{"compound": "Hf5TaC4N2", "space_group": "P-3m1, no. 164", "method": "r2SCAN-L", "N(E) within ~0.4 eV of EF [states/eV per atom]": 0.188}